| crystal | space group | case | theory | result |
|---|---|---|---|---|
| TiNH | F-43m, No. 216 | +1.5% shear, axes [001] and [110] | TPSS | E_strain -0.049 meV/atom; shear stress τ -0.076 GPa |
| calcium metaplumbate | C2/m, No. 12 | - | DFT (r2SCAN) | lowest zone-center optical phonon frequency (negative if imaginary) 81.04 1/cm; relative permittivity εr (electronic contribution, averaged over directions) 4.614; long-wavelength index of refraction (isotropic average) 2.148 |